First-principles data

r2SCAN meta-GGA gives TiCoNi₁₃Zn₈GaAl₆ (Amm2) (remark: the magnetic order is undecided) a site magnetic moment (max.) of 1.30 μB, a magnetization of 0.07 T, a magnitude of the spin polarization at the Fermi level of 0.00 % and an energy of the lowest non-ferromagnetic order relative to the ferromagnetic state of 2 meV per magnetic atom.
r2SCAN meta-GGA gives Fe₃Ni₃In₂N₂ (R3̄m) a site magnetic moment (max.) of 2.38 μB, a magnetization of 0.21 T, a magnitude of the spin polarization at the Fermi level of 35 % and an energy of the lowest non-ferromagnetic order relative to the ferromagnetic state of -7 meV per magnetic atom.
r2SCAN meta-GGA predicts that Cr8Ni3Zn (C2/m) has a site magnetic moment (max.) of 2.51 μB, a magnetization of 0.00 T and a magnitude of the spin polarization at the Fermi level of 13 %.
r2SCAN meta-GGA predicts that Ag8ZnAl7O16 (R-3m) has a site magnetic moment (max.) of 0.10 μB, a magnetization of 0.03 T and an energy of the lowest non-ferromagnetic order relative to the ferromagnetic state of 40 meV per magnetic atom.
r2SCAN+rVV10 predicts that ScZr₃C₃ (C2/m) (remark: the magnetic order is undecided) has a site magnetic moment (max.) of 0.07 μB, a magnetization of 0.03 T and a magnitude of the spin polarization at the Fermi level of 9 %.
r2SCAN meta-GGA gives Ca₆Nb₁₀C₁₅ (Im3̄m) a site magnetic moment (max.) of 0.02 μB, a magnetization of 0.02 T and a magnitude of the spin polarization at the Fermi level of 5 %.
r2SCAN meta-GGA predicts that CrAsO4 (Pnma) has a site magnetic moment (max.) of 2.37 μB, a magnetization of 0.00 T and an energy of the lowest non-ferromagnetic order relative to the ferromagnetic state of -1 meV per magnetic atom.
r2SCAN meta-GGA predicts that NaPd₇O₁₂ (Im3̄) has a site magnetic moment (max.) of 0.18 μB, a magnetization of 0.00 T, a magnitude of the spin polarization at the Fermi level of 0.00 % and an energy of the lowest non-ferromagnetic order relative to the ferromagnetic state of -5 meV per magnetic atom.